First-principles data

1. hexagonal La2O3, F substituting for O, charge 0, spin 1/2, on the O site with 6 La at a mean 2.73 Å, about C3v symmetry, nucleus: La with 7 O at 2.37 to 2.86 Å, with the most spin, mean of 3 alike: DFT-HSE06 (remark: hardly checked against measurements for such a metal; this charge is never the stable one; the defect's images may have set the spin's place; the orbital term is left out, and may be large; the isotropic part lacks core polarization) principal ¹³⁹La hyperfine coupling of smallest magnitude 5.78 MHz, intermediate-magnitude principal value of the ¹³⁹La hyperfine tensor -9.20 MHz, ¹³⁹La A-tensor principal component (largest in magnitude) -11.4 MHz